DFT results

crystal, case, functional, remark, result
extra F atom at an interstitial site near the amorphous HfO2/amorphous InGa3Zn2O8 interface, "5.4 Å into the amorphous InGa3Zn2O8 from interface 1, bonded to 1 Ga at charge +1, bonded to 2 Zn at charge -1", HISS, one site in one model; a metastable level in HSE06; the same calculation in HSE06 missed its lab check, transition level above valence band of amorphous InGa3Zn2O8 (0/-1) 1.44 eV
Ti on Ga's site near the interface of amorphous Al2O3 on amorphous InGa3Zn2O8, "0.4 Å into the amorphous InGa3Zn2O8 from interface 1, at a site bonded to 4 O", TASK, one site in one model; one charge is only metastable; the glass itself may hold the carrier, transition level above valence band of amorphous InGa3Zn2O8 (+1/0) 3.19 eV